Simulation summary

compound; symmetry; system; functional; remark; result; experimental value
orthorhombic FeCo₂B; Pnma; Mn replacing Fe (MnFe), with 25% manganese; LDA; -; "electronic density of states near the Fermi level (within about 0.4 eV) 1.041 states/eV per atom; electron spin polarization in an energy window around EF -34.54 %; net spin magnetic moment per cell 17.11 Bohr magnetons; largest local spin magnetic moment μ_spin 2.326 Bohr magnetons"; -
tetragonal PtPd₂NiSi₂; P4̄m2; -; GGA-PBE; -; electronic density of states near the Fermi level (within about 0.4 eV) 0.418 states/eV per atom; -
orthorhombic Ti₃MoAl₈; Imm2; neutral Al vacancy (VAl) (site 6 of 8), 24 atoms per supercell; LDA; -; electronic density of states near the Fermi level (within about 0.4 eV) 0.581 states/eV per atom; -
AlB2-type HfB2; P6/mmm; -; r²SCAN; -; "electronic density of states near the Fermi level (within about 0.4 eV) 0.086 states/eV per atom; G_Hill 253.2 GPa; modulus of elasticity (Hill average) 574.5 GPa; elastic stiffness coefficient c11 626.0 GPa; elastic stiffness coefficient c12 66.93 GPa; elastic stiffness coefficient c13 128.5 GPa"; shear modulus 236 GPa (hexagonal, average shear modulus), Young's modulus 500 GPa (AlB2 type)
tetragonal Pb₂TiNbO₆; P4/mmm; neutral Ti-on-Pb antisite defect (TiPb), 30 atoms per supercell; GGA-PBEsol; -; "electronic density of states near the Fermi level (within about 0.4 eV) 0.298 states/eV per atom; electron spin polarization in an energy window around EF -1.67 %; net spin magnetic moment per cell 1.183 Bohr magnetons"; -
tetragonal CoAl₆; I4/mmm; Cu replacing Co (CuCo), 1 of 5 replaced; GGA-PBEsol; -; electronic density of states near the Fermi level (within about 0.4 eV) 0.426 states/eV per atom; -
tetragonal La₂BiO₂; I4/mmm; Pb replacing Bi (PbBi), 1 of 5 replaced; PBE+D3(BJ); -; electronic density of states near the Fermi level (within about 0.4 eV) 0.209 states/eV per atom; -
oP10-iron tetraboride; -; -; GGA-PBE; doubtful; electronic density of states near the Fermi level (within about 0.4 eV) 0.323 states/eV per atom; -
tetragonal CoAgAl₂; P4/mmm; neutral Ag vacancy (VAg), 32 atoms per supercell; GGA-PBEsol; -; "electronic density of states near the Fermi level (within about 0.4 eV) 0.394 states/eV per atom; electron spin polarization in an energy window around EF 6.94 %; net spin magnetic moment per cell 3.922 Bohr magnetons; largest local spin magnetic moment μ_spin 0.518 Bohr magnetons"; -
Pt2Si3C3Sn2; P3m1; neutral C vacancy (next to 3 Si), 40-atom cell; GGA-PBE; -; electronic density of states near the Fermi level (within about 0.4 eV) 0.308 states/eV per atom; -
monoclinic Hf₃TiN₂; Cc; Nb replacing Ti (NbTi), 1 of 6 replaced; r²SCAN; -; electronic density of states near the Fermi level (within about 0.4 eV) 0.408 states/eV per atom; -
orthorhombic Mg₃Sc; Imm2; -; GGA-PBEsol; -; "electronic density of states near the Fermi level (within about 0.4 eV) 0.907 states/eV per atom; enthalpy of mixing ΔH_mix with respect to pure P63/mmc scandium and P63/mmc magnesium 21.43 meV atom⁻¹"; -
orthorhombic InAuAl₂P₄; Pmm2; neutral P-on-Au antisite defect (PAu), 32 atoms per supercell; revPBE+D3(BJ); -; electronic density of states near the Fermi level (within about 0.4 eV) 0.249 states/eV per atom; -
cubic manganese disulfide; Fd3̄m; Cr replacing Mn (CrMn), with 12.5% chromium; GGA-PBEsol; -; "electronic density of states near the Fermi level (within about 0.4 eV) 0.451 states/eV per atom; net spin magnetic moment per cell 21.74 Bohr magnetons; largest local spin magnetic moment μ_spin 2.710 Bohr magnetons"; -
orthorhombic Zr₂VW₃Si₃; Amm2; -; GGA-PBEsol; -; "electronic density of states near the Fermi level (within about 0.4 eV) 0.678 states/eV per atom; ZrWSi–VWSi mixing energy (P6̄2m endmembers as reference) 31.45 meV atom⁻¹"; -
Na2Re2AsP; P4mm; Te substituting for P, under +3% of biaxial strain in the (001) plane, 1 in 4; SCAN; -; electronic density of states near the Fermi level (within about 0.4 eV) 0.408 states/eV per atom; -